First-principles data

We ran PET-OMat-S (machine-learned potential) on InGaP2 in Pmm2 (remark: doubtful: the cell is unstable against strain in DFT) and found that its Hill-averaged shear modulus G$_H$ is 20.93 GPa, its Young's modulus (Voigt–Reuss–Hill average) is 56.20 GPa, its Poisson's ratio (Voigt–Reuss–Hill average) is 0.342, its polycrystalline longitudinal sound velocity is 4.061 km s⁻¹, its polycrystalline shear wave velocity is 1.988 km s⁻¹ and its Debye temperature (elastic) is 247.8 K.
When NiRhF$_6$ in P$\bar{3}$, #147 is calculated with PET-OMat-S (machine-learned potential), the Hill-averaged shear modulus G$_H$ is 29.57 GPa, the Young's modulus (Voigt–Reuss–Hill average) is 69.72 GPa, the max. Γ phonon freq. (computed cell) is 601.2 cm^-1, the energy per atom referenced to the R$\bar{3}$ atomic arrangement is 98.25 meV/atom, the Poisson's ratio (Voigt–Reuss–Hill average) is 0.179 and the polycrystalline longitudinal sound velocity is 4.066 km s⁻¹.
When K$_2$AgAuO$_2$ in C2/m, #12 is calculated with r²SCAN, the Hill-averaged shear modulus G$_H$ is 6.91 GPa, the Young's modulus (Voigt–Reuss–Hill average) is 18.14 GPa, the Poisson's ratio (Voigt–Reuss–Hill average) is 0.312, the polycrystalline longitudinal sound velocity is 2.391 km s⁻¹ and the polycrystalline shear wave velocity is 1.249 km s⁻¹.
When C$_{26}$H$_{26}$Br$_2$N$_2$Te$_3$ in P$\bar{1}$, #2 is calculated with r²SCAN+D3(BJ), the Hill-averaged shear modulus G$_H$ is 4.54 GPa, the Young's modulus (Voigt–Reuss–Hill average) is 11.91 GPa and the Poisson's ratio (Voigt–Reuss–Hill average) is 0.311.
We ran PET-OMAD-S (machine-learned potential) on beta-MoGe$_2$ in I4/mmm, #139 and found that its Hill-averaged shear modulus G$_H$ is 126.2 GPa, its Young's modulus (Voigt–Reuss–Hill average) is 303.1 GPa, its elastic stiffness coefficient c$_{11}$ is 305.0 GPa, its elastic stiffness coefficient c$_{12}$ is 105.8 GPa, its elastic stiffness coefficient c$_{13}$ is 84.40 GPa and its elastic stiffness coefficient c$_{33}$ is 365.0 GPa.
We ran GGA-PBEsol on CaSbO$_3$ in R$\bar{3}$, #148 and found that its Hill-averaged shear modulus G$_H$ is 57.79 GPa, its Young's modulus (Voigt–Reuss–Hill average) is 150.8 GPa, its elastic stiffness coefficient c$_{11}$ is 240.2 GPa, its elastic stiffness coefficient c$_{12}$ is 117.7 GPa and its elastic stiffness coefficient c$_{13}$ is 79.88 GPa.
When Cu2SnS2Te in Imm2 is calculated with WC, the Hill-averaged shear modulus G$_H$ is 22.18 GPa, the Young's modulus (Voigt–Reuss–Hill average) is 59.78 GPa, the Poisson's ratio (Voigt–Reuss–Hill average) is 0.347, the polycrystalline longitudinal sound velocity is 4.196 km s⁻¹, the polycrystalline shear wave velocity is 2.030 km s⁻¹ and the Debye temperature (elastic) is 240.6 K.
When Sc5Bi4Te in I4/mmm is calculated with SevenNet-0 (machine-learned potential), the Hill-averaged shear modulus G$_H$ is 16.99 GPa, the Young's modulus (Voigt–Reuss–Hill average) is 46.35 GPa, the elastic stiffness coefficient c$_{11}$ is 73.74 GPa, the elastic stiffness coefficient c$_{12}$ is 59.39 GPa, the elastic stiffness coefficient c$_{13}$ is 35.80 GPa and the elastic stiffness coefficient c$_{33}$ is 103.6 GPa.
We ran PET-OMAD-S (machine-learned potential) on ScNi in Pm$\bar{3}$m, #221 and found that its Hill-averaged shear modulus G$_H$ is 46.70 GPa, its Young's modulus (Voigt–Reuss–Hill average) is 122.8 GPa, its elastic stiffness coefficient c$_{11}$ is 160.4 GPa, its elastic stiffness coefficient c$_{12}$ is 85.93 GPa, its elastic stiffness coefficient c$_{44}$ is 54.32 GPa and its Poisson's ratio (Voigt–Reuss–Hill average) is 0.315.
We ran PET-OMat-S (machine-learned potential) on ZrAlGe in Cmcm, #63 and found that its Hill-averaged shear modulus G$_H$ is 62.08 GPa, its Young's modulus (Voigt–Reuss–Hill average) is 155.1 GPa, its Poisson's ratio (Voigt–Reuss–Hill average) is 0.249, its polycrystalline longitudinal sound velocity is 5.709 km s⁻¹, its polycrystalline shear wave velocity is 3.300 km s⁻¹ and its Debye temperature (elastic) is 412.2 K.
When ReRh$_5$Ni$_2$ in I4/mmm, #139 is calculated with PET-OMat-S (machine-learned potential), the Hill-averaged shear modulus G$_H$ is 123.9 GPa, the Young's modulus (Voigt–Reuss–Hill average) is 316.9 GPa, the elastic stiffness coefficient c$_{11}$ is 373.5 GPa, the elastic stiffness coefficient c$_{12}$ is 176.4 GPa, the elastic stiffness coefficient c$_{13}$ is 185.0 GPa and the elastic stiffness coefficient c$_{33}$ is 318.4 GPa.
We ran PET-OMat-S (machine-learned potential) on AgCu$_2$Sb$_4$ in R$\bar{3}$m, #166 and found that its Hill-averaged shear modulus G$_H$ is 9.33 GPa, its Young's modulus (Voigt–Reuss–Hill average) is 26.69 GPa, its elastic stiffness coefficient c$_{11}$ is 82.41 GPa, its elastic stiffness coefficient c$_{12}$ is 55.27 GPa, its elastic stiffness coefficient c$_{13}$ is 56.27 GPa and its elastic stiffness coefficient c$_{33}$ is 77.19 GPa.
When Ta$_3$Mo$_5$ in R32, #155 is calculated with EAM (force field), the Hill-averaged shear modulus G$_H$ is 83.68 GPa, the Young's modulus (Voigt–Reuss–Hill average) is 221.7 GPa, the elastic stiffness coefficient c$_{11}$ is 316.9 GPa, the elastic stiffness coefficient c$_{12}$ is 146.1 GPa, the elastic stiffness coefficient c$_{13}$ is 170.8 GPa and the elastic stiffness coefficient c$_{33}$ is 288.3 GPa.
When PbTl$_2$Se$_2$O$_8$ in R$\bar{3}$m, #166 is calculated with GGA-PBEsol, the Hill-averaged shear modulus G$_H$ is 9.15 GPa, the Young's modulus (Voigt–Reuss–Hill average) is 25.30 GPa, the elastic stiffness coefficient c$_{11}$ is 50.92 GPa, the elastic stiffness coefficient c$_{12}$ is 39.20 GPa and the elastic stiffness coefficient c$_{13}$ is 23.62 GPa.
When VAu$_3$ in Pm$\bar{3}$m, #221 (in the unit cell of VRh$_3$) is calculated with PET-OMat-S (machine-learned potential), the Hill-averaged shear modulus G$_H$ is 55.57 GPa, the Young's modulus (Voigt–Reuss–Hill average) is 160.5 GPa, the elastic stiffness coefficient c$_{11}$ is 500.2 GPa, the elastic stiffness coefficient c$_{12}$ is 465.9 GPa, the elastic stiffness coefficient c$_{44}$ is 115.4 GPa and the Poisson's ratio (Voigt–Reuss–Hill average) is 0.444.
We ran PET-OMat-S (machine-learned potential) on WCrPd$_6$ in Pmm2, #25 and found that its Hill-averaged shear modulus G$_H$ is 70.41 GPa, its Young's modulus (Voigt–Reuss–Hill average) is 186.8 GPa, its max. Γ phonon freq. (computed cell) is 224.9 cm^-1, its Poisson's ratio (Voigt–Reuss–Hill average) is 0.326, its polycrystalline longitudinal sound velocity is 4.716 km s⁻¹ and its polycrystalline shear wave velocity is 2.396 km s⁻¹.
We ran MACE-MPA-0 (machine-learned potential) on RbAg$_2$AuS$_2$ in C2/m, #12 (C2/m configuration, 33% heteroatomic pairs) and found that its Hill-averaged shear modulus G$_H$ is 4.02 GPa, its Young's modulus (Voigt–Reuss–Hill average) is 10.94 GPa, its max. Γ phonon freq. (computed cell) is 358.1 cm^-1, its energy measured from that of the C2/m ordering with an unlike-pair fraction of 67% is 7.531 meV/atom, its Poisson's ratio (Voigt–Reuss–Hill average) is 0.360 and its polycrystalline longitudinal sound velocity is 1.918 km s⁻¹.
We ran MACE-MPA-0+D3(BJ) (machine-learned potential) on GePTe3 in R-3 and found that its Hill-averaged shear modulus G$_H$ is 13.66 GPa, its Young's modulus (Voigt–Reuss–Hill average) is 35.73 GPa, its elastic stiffness coefficient c$_{11}$ is 58.40 GPa, its elastic stiffness coefficient c$_{12}$ is 24.96 GPa, its elastic stiffness coefficient c$_{13}$ is 15.39 GPa and its elastic stiffness coefficient c$_{33}$ is 51.93 GPa.
When NaIrS$_2$ in P$\bar{3}$m1, #164 is calculated with MACE-MPA-0+D3(BJ) (machine-learned potential), the Hill-averaged shear modulus G$_H$ is 31.41 GPa, the Young's modulus (Voigt–Reuss–Hill average) is 80.40 GPa, the elastic stiffness coefficient c$_{11}$ is 149.9 GPa, the elastic stiffness coefficient c$_{12}$ is 53.85 GPa, the elastic stiffness coefficient c$_{13}$ is 21.12 GPa and the elastic stiffness coefficient c$_{33}$ is 86.86 GPa.
When ordered Mg$_{0.5}$Cd$_{0.5}$B$_2$ in Fmmm, #69 is calculated with PET-MAD-S 1.6 (machine-learned potential), the Hill-averaged shear modulus G$_H$ is 84.70 GPa, the Young's modulus (Voigt–Reuss–Hill average) is 213.5 GPa, the max. Γ phonon freq. (computed cell) is 826.3 cm^-1, the energy per atom referenced to the Pmmm atomic arrangement is -7.940 meV/atom, the Poisson's ratio (Voigt–Reuss–Hill average) is 0.261 and the polycrystalline longitudinal sound velocity is 7.329 km s⁻¹.
When Cs$_2$PtBr$_6$ in Fm$\bar{3}$m, #225 (in the unit cell of Cs$_2$NpBr$_6$) is calculated with PBEsol+U, the Hill-averaged shear modulus G$_H$ is 3.89 GPa, the Young's modulus (Voigt–Reuss–Hill average) is 9.27 GPa, the elastic stiffness coefficient c$_{11}$ is 9.78 GPa, the elastic stiffness coefficient c$_{12}$ is 2.60 GPa and the elastic stiffness coefficient c$_{44}$ is 4.10 GPa.
We ran SevenNet-l3i5 (machine-learned potential) on NpIn$_3$ in Pm$\bar{3}$m, #221 and found that its Hill-averaged shear modulus G$_H$ is 16.80 GPa, its Young's modulus (Voigt–Reuss–Hill average) is 45.54 GPa, its Poisson's ratio (Voigt–Reuss–Hill average) is 0.355, its polycrystalline longitudinal sound velocity is 2.788 km s⁻¹, its polycrystalline shear wave velocity is 1.320 km s⁻¹ and its Debye temperature (elastic) is 151.1 K.
We ran SevenNet-l3i5 (machine-learned potential) on Ba$_4$SbBr$_5$ in C2/m, #12 and found that its Hill-averaged shear modulus G$_H$ is 7.32 GPa, its Young's modulus (Voigt–Reuss–Hill average) is 18.94 GPa, its Poisson's ratio (Voigt–Reuss–Hill average) is 0.294, its polycrystalline longitudinal sound velocity is 2.459 km s⁻¹, its polycrystalline shear wave velocity is 1.327 km s⁻¹ and its Debye temperature (elastic) is 126.1 K.
We ran PET-OMAD-S (machine-learned potential) on Pt4Ag3 in R3 and found that its Hill-averaged shear modulus G$_H$ is 50.96 GPa, its Young's modulus (Voigt–Reuss–Hill average) is 140.4 GPa, its elastic stiffness coefficient c$_{11}$ is 272.2 GPa, its elastic stiffness coefficient c$_{12}$ is 163.8 GPa, its elastic stiffness coefficient c$_{13}$ is 144.7 GPa and its elastic stiffness coefficient c$_{33}$ is 275.6 GPa.
When BiSF in P6$_3$mc, #186 is calculated with PET-MAD-S 1.6+D3(BJ) (machine-learned potential), the Hill-averaged shear modulus G$_H$ is 20.90 GPa, the Young's modulus (Voigt–Reuss–Hill average) is 55.44 GPa, the relative energy vs. the Pnma polymorph is 69.87 meV/atom, the Poisson's ratio (Voigt–Reuss–Hill average) is 0.326, the polycrystalline longitudinal sound velocity is 3.469 km s⁻¹ and the polycrystalline shear wave velocity is 1.762 km s⁻¹.
When TiRu4In in F-43m is calculated with PET-OMat-S (machine-learned potential), the Hill-averaged shear modulus G$_H$ is 44.03 GPa, the Young's modulus (Voigt–Reuss–Hill average) is 123.4 GPa, the elastic stiffness coefficient c$_{11}$ is 240.9 GPa, the elastic stiffness coefficient c$_{12}$ is 193.1 GPa, the elastic stiffness coefficient c$_{44}$ is 66.16 GPa and the Poisson's ratio (Voigt–Reuss–Hill average) is 0.402.
We ran SevenNet-l3i5 (machine-learned potential) on IrNiCoCu in P3m1 and found that its Hill-averaged shear modulus G$_H$ is 59.12 GPa, its Young's modulus (Voigt–Reuss–Hill average) is 161.5 GPa, its elastic stiffness coefficient c$_{11}$ is 331.4 GPa, its elastic stiffness coefficient c$_{12}$ is 192.0 GPa, its elastic stiffness coefficient c$_{13}$ is 136.5 GPa and its elastic stiffness coefficient c$_{33}$ is 248.8 GPa.
When CuAu-ordered In$_{0.5}$Ga$_{0.5}$Sb is calculated with LDA, the Hill-averaged shear modulus G$_H$ is 26.78 GPa, the Young's modulus (Voigt–Reuss–Hill average) is 68.25 GPa, the elastic stiffness coefficient c$_{11}$ is 89.55 GPa, the elastic stiffness coefficient c$_{12}$ is 23.01 GPa, the elastic stiffness coefficient c$_{13}$ is 38.09 GPa and the elastic stiffness coefficient c$_{33}$ is 76.40 GPa.
We ran PET-OMat-S (machine-learned potential) on Cu$_2$ZnSnSe$_2$Te$_2$ in P1, #1 (P1 configuration, 50% heteroatomic pairs) and found that its Hill-averaged shear modulus G$_H$ is 16.31 GPa, its Young's modulus (Voigt–Reuss–Hill average) is 43.90 GPa, its max. Γ phonon freq. (computed cell) is 225.6 cm^-1, its energy per atom referenced to the C2 atomic arrangement is 47.28 meV/atom, its Poisson's ratio (Voigt–Reuss–Hill average) is 0.346 and its polycrystalline longitudinal sound velocity is 3.505 km s⁻¹.
When Ti6Ge2Si in P-62m is calculated with PET-MAD-S 1.6 (machine-learned potential), the Hill-averaged shear modulus G$_H$ is 75.43 GPa, the Young's modulus (Voigt–Reuss–Hill average) is 188.3 GPa, the elastic stiffness coefficient c$_{11}$ is 231.7 GPa, the elastic stiffness coefficient c$_{12}$ is 76.13 GPa, the elastic stiffness coefficient c$_{13}$ is 86.96 GPa and the elastic stiffness coefficient c$_{33}$ is 167.8 GPa.
When Pd$_5$Zn in P4/mmm, #123 is calculated with PET-OMAD-S (machine-learned potential), the Hill-averaged shear modulus G$_H$ is 50.12 GPa, the Young's modulus (Voigt–Reuss–Hill average) is 137.8 GPa, the elastic stiffness coefficient c$_{11}$ is 250.2 GPa, the elastic stiffness coefficient c$_{12}$ is 122.6 GPa, the elastic stiffness coefficient c$_{13}$ is 171.1 GPa and the elastic stiffness coefficient c$_{33}$ is 216.2 GPa.
We ran GGA-PBEsol on CsRb$_3$Gd$_4$Se$_8$ in R$\bar{3}$m, #166 and found that its Hill-averaged shear modulus G$_H$ is 22.31 GPa, its Young's modulus (Voigt–Reuss–Hill average) is 55.87 GPa, its elastic stiffness coefficient c$_{11}$ is 69.66 GPa, its elastic stiffness coefficient c$_{12}$ is 19.53 GPa, its elastic stiffness coefficient c$_{13}$ is 23.06 GPa and its elastic stiffness coefficient c$_{33}$ is 67.25 GPa.